Within DD-RSH-CAM with spin-orbit coupling, CuHg2AlS4 (space group I-4) is found to have a calculated band gap of 1.77 eV. LiCuSe2 (space group P2_1/c) was studied in hybrid DFT (HSE06), where its calculated band gap equals 1.34 eV. Be2SnSiAs4 (space group I-4) was studied in hybrid DFT (HSE06), where its calculated band gap equals 1.30 eV. BiCu8Mg4Ge4Te15 (space group Cm) was studied in HSEsol, where its calculated band gap equals 0.00 eV.